{"compound": "Nb₂Mo₂AlC₃", "space_group": "P6₃/mmc", "method": "LDA", "shear modulus [GPa]": 136, "Young's modulus [GPa]": 344}
{"compound": "Ga₂SeS", "space_group": "P-3m1", "method": "HSE06+D3", "theoretical band gap [eV]": 1.97}